The reaction AlMe2(OiPr) → AlC4H10O* + CH3* (AlMe2(OiPr) = isopropoxodimethylaluminium) on a-SiO2 with a surface OH coverage of 4.1 per nm² (1.45 nm² cell) was studied in optB88-vdW//r²SCAN+rVV10 (remark: r2SCAN+rVV10 missed its lab check on barriers; one patch of a glass that a learned potential made; the slab has a lower form), where its transition-state energy (relative to the separated reactants) equals 1.76 eV.